Computed values

GaSe with 50% InSe, doped with 10^17.55 cm⁻³ Cd, grown at 650 °C with anion share 1 by VASP (PBEsol with hybrid band edges) (remark: in holes, at the solubility limit) → log₁₀ of the upper limit on doping in cm⁻³ 16.34
SnNi<sub>2</sub>NdSb (space group P4/nmm, no. 129) by r²SCAN (remark: 4f moments left out) → net magnetization 0.00 μB per atom
BaHBr (space group P4/nmm) by r2SCAN+rVV10 → net magnetization 0.00 μB per atom
Fe<sub>2</sub>LuSiC (space group Cmcm, no. 63) by r²SCAN → cell volume per atom 13.0 Å^3/atom
V<sub>O3</sub> (threefold site) with one Si neighbor in 4.8 nm of HfO<sub>2</sub> over 3 nm of SiO<sub>2</sub> by HSE06 → binding energy 0.987 eV
ZrO2: monoclinic ZrO2 with 2 H added, structure f25f1d by our DFT code (PBEsol) → ΔE vs. initial structure -0.37 eV
Sc<sub>2</sub>MgSe<sub>4</sub> spinel by r2SCAN+rVV10 → ρ 4.14 g/cm^3, energy above the lowest-energy combination of other phases 1 meV per atom, cohesive energy (E<sub>coh</sub>) 4.84 eV per atom
Ag2ZnBr4 (space group Fd-3m) by PBEsol → formation energy -0.50 eV per atom
BSe (space group R-3m) by r2SCAN+rVV10 → net magnetization 0.00 μB per atom
AcRh3B (space group Pm-3m) by r²SCAN → ρ 11.25 g/cm^3, energy above the lowest-energy combination of other phases -22 meV per atom, cohesive energy (E<sub>coh</sub>) 5.85 eV per atom, density of states at the Fermi level 0.53 per eV per atom
GaCs<sub>2</sub>F<sub>5</sub> (space group P4/mmm, no. 123) by NEVPT2 → Cr³⁺ ⁴T2 band energy 1.88 eV, E(⁴T_1(F)) of Cr³⁺ 2.96 eV
AlZr<sub>3</sub>(110) (space group Pm-3m, no. 221) by r2SCAN+rVV10 → surface energy 2.17 J/m2
InTl<sub>2</sub>KCl<sub>4</sub> (space group I4/mmm, no. 139) by r2SCAN+rVV10 → cell volume per atom 26.9 Å^3/atom
Rh<sub>2</sub>CsP<sub>2</sub>(001) (space group I4/mmm, no. 139), another cut by r2SCAN+rVV10 → surface energy 0.76 J/m2
Cs3Li2Tl5O10 (space group P3m1) by r²SCAN → net magnetization 0.00 μB per atom
CoLuO<sub>3</sub> (space group P2<sub>1</sub>/m, no. 11) by r2SCAN+U → net magnetization 0.00 μB per atom
BiTeI<sub>6</sub> (space group R3, no. 146) by rev-vdW-DF2 → ρ 5.48 g/cm^3, energy above the lowest-energy combination of other phases 100 meV per atom, density of states at the Fermi level 0.87 per eV per atom
hexagonal 4H-SiC with Al at a doping level of 10^18.4 cm⁻³ (growth conditions: 1700 °C, anion share 1) by HSE06 with charged-cell correction → acceptor ionization energy 0.213 eV
Ga<sub>4</sub>CoTh (space group Cmcm, no. 63) by r2SCAN+rVV10 → cell volume per atom 17.4 Å^3/atom
La<sub>8</sub>NaH<sub>8</sub>S<sub>6</sub> (space group R-3m, no. 166) by r²SCAN → cell volume per atom 19.6 Å^3/atom
Ni<sub>4</sub>YAs<sub>2</sub> (space group P4<sub>2</sub>/mnm, no. 136) by r²SCAN → calculated band gap 0.00 eV
CoFeSi<sub>2</sub> (space group P2<sub>1</sub>, no. 4) by r²SCAN → largest atomic magnetic moment 0.74 μ_B, μ<sub>0M</sub> 0.28 T, magnitude of the spin polarization at the Fermi level 43 %, energy advantage of parallel spin alignment over the best alternative arrangement 24 meV per magnetic atom
SnSe, doped with 10^19.5 cm⁻³ Na, grown at 590 °C with anion share 1 by our DFT code (r2SCAN) → log₁₀ of the valence-band hole concentration in cm⁻³ 20.22, log10 of the compensating charge concentration in cm⁻³ 14.91, log10 of the solubility limit in cm⁻³ 20.52, dopant supersaturation -0.273 eV
CaAu (space group Cmcm), (010) surface by PBE → surface energy 0.55 J/m2
BaPtSbH (space group P3m1) by r2SCAN+rVV10 → ρ 8.33 g/cm^3, cohesive energy (E<sub>coh</sub>) 4.19 eV per atom, density of states at the Fermi level 0.39 per eV per atom
melilite-type ZnSr<sub>2</sub>Si<sub>2</sub>O<sub>7</sub>(201) by r²SCAN → surface energy 1.19 J/m2
HgBe12S13 (space group R3) by r²SCAN → net magnetization 0.00 μB per atom
Ni<sub>2</sub>MgSb(110) (space group Fm-3m, no. 225), no spin by r²SCAN → surface energy 0.85 J/m2
CuRh<sub>2</sub> (space group P-3m1, no. 164) by PBEsol → ρ 11.54 g/cm^3, density of states at the Fermi level 0.95 per eV per atom
Ti6Sn5 (space group P63/mmc) by LDA → formation energy -0.45 eV per atom
SrGeF<sub>6</sub> (space group R-3m, no. 166) by r²SCAN → ρ 4.59 g/cm^3, energy above the lowest-energy combination of other phases -158 meV per atom, cohesive energy (E<sub>coh</sub>) 4.70 eV per atom
Cd<sub>2</sub>MgLi<sub>10</sub>H<sub>16</sub> (space group R-3m, no. 166) by HSE06 → calculated band gap 4.23 eV